SevenNet-0 (machine-learned potential) gives Mn15Co (Cmmm) (remark: doubtful) a bulk modulus of 254 GPa.
DFT (r2SCAN) predicts that Cr4Mo (R-3m) (cell parameters taken from V4Mo) has a mean NN distance of 2.588 Å and a mean bond length between the Cr site and its 14 nearest neighbours of 2.783 Å.
DFT-LDA predicts that Pb3MgS4 (Cmmm) (remark: doubtful: the gap is so narrow that the bands may be inverted) has a hole effective mass (harmonic mean over directions) of 0.104 m0.
hybrid DFT (HSE06) predicts that spinel ZnGa2O4 (Fd-3m) (+1.6% strain applied along the [001] axis) has a calculated minimum direct band gap of 4.507 eV, an E(ε) − E(0) of 1.176 meV per atom and a uniaxial stress (+ tensile, − compressive) of 2.426 GPa.